Computed values

When interstitial H near the Si(001)/SiO$_2$ interface (7.1 Å into the Si from interface 1, bonded to 2 Si at charge +1, bonded to 1 Si at charge -1, Fermi level at the VBM of Si, against H2 molecules) is calculated with r2SCAN (remark: one site in one model; its depth differs with its charge; not checked against measurements), the formation energy (charge -1) is 2.20 eV.